Calculated properties

Co2IrAl4 (R-3m, rhombohedral) by r²SCAN → interband ε_2 at 0.5 eV 95, interband ε_2 at 0.75 eV 55, interband ε_2 at 1 eV 35, interband ε_2 at 1.25 eV 23, interband ε_2 at 1.5 eV 16, interband ε_2 at 2 eV 12
MoNi2Ir (Pnma, orthorhombic) by r²SCAN → shortest Ni–Ni bond length 2.54 angstrom, NN Mo–Ni separation 2.55 angstrom, NN Ni–Ir separation 2.58 angstrom
K3Al(PO4)2 (C2/m) by r²SCAN → NN P–O separation 1.52 angstrom, NN Al–O separation 1.91 angstrom, NN K–O separation 2.63 angstrom
Ta2NiRuSn2 (I-42d, tetragonal) by r²SCAN → NN Ni–Sn separation 2.59 angstrom, NN Ta–Ru separation 2.62 angstrom
Na4Sc3AlO8 (R-3m, rhombohedral) by r²SCAN → ab-plane effective electron mass 0.70 m_0, electron effective mass along [001] 2.0 m_0
Fe5RuAl6 (P2/m, monoclinic) by r²SCAN → shortest Fe–Fe bond length 2.44 angstrom, NN Fe–Al separation 2.45 angstrom, NN Ru–Al separation 2.49 angstrom
Sr2WN3 (P-1, triclinic) by r2SCAN shifted to the HSE06 gap → refractive index at 589 nm nearly normal to the ac plane 2.57, refractive index at 589 nm in a direction 24° from the a axis 2.75, refractive index at 589 nm at 43° to the c axis 2.98
Ba4FeRe2O12 (C2/m, monoclinic) by r2SCAN+U → calculated smallest direct band-gap energy E_g,dir 0.88 eV, calculated E_gap with SO coupling 0.82 eV